Calculated properties

When a neutral K vacancy in K3Au3Sb2 in R-3m (K-rich) is calculated with r2SCAN, the formation energy is 2.0 eV.
When brookite TiO2(031) is calculated with r2SCAN, the surface energy σ is 1.0 J/m². When TiO2 (brookite, Pbca) is measured, the mean surface energy is 1 J/m² (calorimetry).
We ran r2SCAN+rVV10 on the neutral As vacancy (V(As)) in SiAs4Se8 in F-43m and found that its net magnetic moment of the vacancy supercell relative to the pristine supercell is 0.00 Bohr magnetons.
When PbCN2 in Pnma (scheme: MBD-FI, parts: layers) is calculated with HSE06+MBD-FI (on r2SCAN+rVV10's structures), the exfoliation energy at the HSE06+MBD-FI level is 16.7 meV/Å^2.
We ran r2SCAN on a F interstitial (F(i)) in L12 Ni3Ge and found that its binding energy of an extra fluorine atom to the host lattice is -1.36 eV, its excess volume of the cell with one added F atom over the pristine cell is 16.1 Å^3 and its change in the cell's net magnetic moment due to a single fluorine interstitial is 1.94 Bohr magnetons.
We ran r2SCAN on BeHf6N4 in C2/m and found that its modulus of elasticity in shear is 136 GPa and its modulus of elasticity in tension is 335 GPa.
We ran r2SCAN on MgCu47Sn16 in Cm and found that its volume per atom is 14 Å3/atom.
We ran r2SCAN on Sc6IrO12 in R-3 and found that its maximum local magnetic moment is 1.18 Bohr magnetons, its magnetisation μ_0M is 0.00 T and its energy of the lowest non-ferromagnetic order relative to the ferromagnetic state is -4 meV per magnetic atom.
We ran r2SCAN+rVV10 on the (10-2) surface of Sb3AsTe6 in P21/m and found that its surface energy σ is 0.2 J/m².
When YZrGa in P6_3/mmc is calculated with r2SCAN, the bulk modulus B is 78 GPa.
When Zr2ZnN in P63/mmc is calculated with r2SCAN, the modulus of elasticity in shear is 80 GPa and the modulus of elasticity in tension is 201 GPa.
When Ag2ZnSiSeS3 in Cm is calculated with r2SCAN, the modulus of elasticity in shear is 21 GPa and the modulus of elasticity in tension is 56 GPa.
We ran r2SCAN on Ta3Ga2(100) in P4/mbm and found that its electron work function is 4.1 eV.
We ran r2SCAN on WCuGe24Si32P6 in P1 and found that its bulk modulus B is 84 GPa.
When LiTmSiO4 in Pnma is calculated with derived from HSE06, and from the study of self-trapping (r2SCAN, with the carrier's self-interaction removed), with any spin-orbit correction (remark: 4f levels left out), the calculated separation of the self-trapped hole level from the CBM (any SOC correction included in the gap) is 4.22 eV.
We ran RPBE on RbFe2As2(001) in I4/mmm and found that its E_ads(H) from RPBE is 0.58 eV, its DFT-RPBE OH adsorption energy is -0.45 eV and its ΔE(*H) − ΔE(*OH) (GGA-RPBE) is 1.02 eV.
We ran r2SCANh on stannite Cu2CdSiTe4 in I-42m and found that its total magnetic moment per atom is 0.0 μB/atom.
When Lu2Be2GeO7 in P-421m is calculated with r2SCAN, the bulk modulus B is 171 GPa.
When ScNiIn in P-62m is calculated with r2SCAN, the bulk modulus B is 106 GPa.
When CaH in R-3m is calculated with rev-vdW-DF2, the total magnetic moment per atom is 0.0 μB/atom.
When AgHf7O16 in P1 is calculated with PBE0, the volume per atom is 11 Å3/atom.
We ran r2SCAN on Mn5PdS8 in F-43m and found that its total magnetic moment per atom is 0.6 μB/atom.
When ordered ZnTe0.8S0.2(100) in Imm2 is calculated with the study of adsorption in HSE06+D4 (starting from r2SCAN's structures), the ΔE_ads(CO) at the HSE06-D4 level is -0.41 eV.
When K2HgO2(211) in I4/mmm is calculated with r2SCAN+rVV10, the surface energy σ is 0.4 J/m².